Tl₄Te₂SeS in Pmc2₁ by HSE06 hybrid DFT -> computed band gap 0.46 eV
anorpiment (arsenic trisulfide) by DD-RSH-CAM with spin-orbit coupling -> computed band gap 3.09 eV [experiment: As2S3 (amorphous): optical gap 2.4 eV (298 K, Tauc gap, approximate, optical absorption)]